Compound & Case & Functional & Remark & Change in adsorption energy relative to the clean surface (positive = weaker binding) [eV] \\
\hline
Cp adsorbed on Al/Ni-terminated NiAl(110) precovered with 0.6 Ni(Cp) per nm² & cell cross-section 1.64 nm^2 & optB88-vdW//rev-vdW-DF2 & the same calculation in rev-vdW-DF2 missed its lab check on clean surfaces; the clean surface's cell may differ in width & 0.01 \\
HCOOH adsorbed on Mo(110) with an Cl precoverage of 8.9 nm⁻² & cell cross-section 1.12 nm^2 & r2SCAN+rVV10//rev-vdW-DF2 & the same calculation in rev-vdW-DF2 missed its lab check on clean surfaces; it binds differently on the clean surface & 1.65 \\
Co(CH$_{2}$CHCH$_{2}$)(CO)$_{3}$ adsorbate on the CoAl(110) slab with mixed Al–Co termination and a pre-existing adlayer of 6.3 CH$_{3}$ units per nm² & cell cross-section 1.6 nm^2 & r2SCAN+rVV10//rev-vdW-DF2 & the same calculation in rev-vdW-DF2 missed its lab check on clean surfaces; the program warned about an electronic state; the slab's lower magnetic state isn't used; it binds differently on the clean surface & 0.34 \\
NH$_{2}$NH* on PhEt-covered Ru(0001) (1.3 PhEt nm⁻²) & 1.59 nm² cell, PhEt: ethylbenzene & rev-vdW-DF2 & this method missed its lab check on clean surfaces; the clean surface's cell may differ in width & 0.33 \\
NH$_{3}$/Ir(111) (methylcyclopentadienyl precoverage 1.2 nm⁻²) & cell cross-section 1.61 nm^2 & rev-vdW-DF2 & this method missed its lab check on clean surfaces; the clean surface's cell may differ in width & 0.23 \\
cyclo[CCHCHCHCH] adsorbed on Si-terminated C54-TiSi2(111) precovered with 8.8 Si per nm² & cell cross-section 1.36 nm^2 & r2SCAN+rVV10//rev-vdW-DF2 & the same calculation in rev-vdW-DF2 missed its lab check on clean surfaces; the surface itself rearranges & 0.19 \\
MoOCl$_{3}$ on the Si-terminated tetragonal MoSi$_{2}$(112) surface at an initial O coverage of 12.1 atoms/nm² & cell cross-section 1.24 nm^2 & RPBE//rev-vdW-DF2 & the same calculation in rev-vdW-DF2 missed its lab check on clean surfaces; the surface itself rearranges; it may split as it lands; an adsorbed state may be short-lived; the layer has a lower arrangement that the search missed; may include a further rebuilding of the surface; it binds differently on the clean surface & 1.81 \\
atomic H adsorbed on Al/Sc-terminated Al3Sc(111) precovered with 6.9 H per nm² & cell cross-section 2.03 nm^2 & r2SCAN+rVV10//rev-vdW-DF2 & the same calculation in rev-vdW-DF2 missed its lab check on clean surfaces; the search may have missed a lower arrangement of the layer; the clean surface's cell may differ in width & 0.26 \\
SiH3 adsorbed on Ni/Si-terminated NiSi(111) precovered with 0.6 iPr-dad per nm² & 1.54 nm² cell, iPr-dad: 1,4-diisopropyl-1,4-diazabutadiene & optB88-vdW//rev-vdW-DF2 & the same calculation in rev-vdW-DF2 missed its lab check on clean surfaces; the clean surface's cell may differ in width & -0.06 \\
RhCp(CO)2 adsorbed on Rh(111) precovered with 12.7 H per nm² & cell cross-section 1.57 nm^2 & RPBE//rev-vdW-DF2 & the same calculation in rev-vdW-DF2 missed its lab check on clean surfaces; it may split as it lands & 0.71 \\
RuO$_{4}$ adsorbed on Al-terminated RuAl(100) precovered with 22.3 Ru per nm² & cell cross-section 1.07 nm^2 & rev-vdW-DF2 & this method missed its lab check on clean surfaces; the program warned about an electronic state; it may split as it lands; the surface itself rearranges; the layer is metastable & -0.58 \\
Co(CH$_{2}$CHCH$_{2}$)(CO)$_{3}$ adsorbed on the (100) face of CoSi terminated by both cobalt and silicon and already bearing 14.1 silicon adatoms per square nanometer & cell cross-section 1.56 nm^2 & optB88-vdW//rev-vdW-DF2 & the same calculation in rev-vdW-DF2 missed its lab check on clean surfaces; an adsorbed state may be short-lived; it binds differently on the clean surface & 1.20 \\
Ta(CH3O)5 adsorbed on Al-terminated Al3Ta(110) precovered with 7.5 CH3 per nm² & 1.86 nm² cell & RPBE//rev-vdW-DF2 & the same calculation in rev-vdW-DF2 missed its lab check on clean surfaces; an adsorbed state may be short-lived; it binds differently on the clean surface & 1.86 \\
atomic H adsorbed on Si-terminated CoSi2(111) precovered with 2.0 Co(Cp) per nm² & cell cross-section 1.49 nm^2 & r2SCAN+rVV10//rev-vdW-DF2 & the same calculation in rev-vdW-DF2 missed its lab check on clean surfaces; the clean surface's cell may differ in width & 0.09 \\
IrH(PF3)4 adsorbed on Si-terminated IrSi(011) (axes b < a < c) precovered with 5.1 Cl per nm² & cell cross-section 1.57 nm^2 & RPBE//rev-vdW-DF2 & the same calculation in rev-vdW-DF2 missed its lab check on clean surfaces; it binds differently on the clean surface & -0.35 \\